First-principles data

At the hybrid DFT (HSE06) level, the As-N pair (As_Si–N_O) in quartz (SiO2) (P3_221, trigonal) (charge +1, spin 1/2, about C1 symmetry, nucleus: O with 1 Si at 1.67 Å and 1 As at 1.68 Å, 2.75 Å from the atom with the most spin) shows a principal ¹⁷O hyperfine value (smallest in size) of -4.47 MHz, a principal ¹⁷O hyperfine value (middle in size) of -4.82 MHz, a principal ¹⁷O hyperfine value (largest in size) of -19.6 MHz and a core-polarization part of the isotropic ¹⁷O hyperfine coupling of 3.52 MHz.

At the hybrid DFT (HSE06) level, Fe at an interstitial site (Fe_i) in m-HfO2 (charge 0, spin 1, about C1 symmetry, nucleus: O with 3 Hf at 2.06 to 2.11 Å, 2.41 Å from the atom with the most spin) shows a principal ¹⁷O hyperfine value (smallest in size) of -8.58 MHz, a principal ¹⁷O hyperfine value (middle in size) of -9.13 MHz, a principal ¹⁷O hyperfine value (largest in size) of -15.0 MHz and a core-polarization part of the isotropic ¹⁷O hyperfine coupling of 1.32 MHz.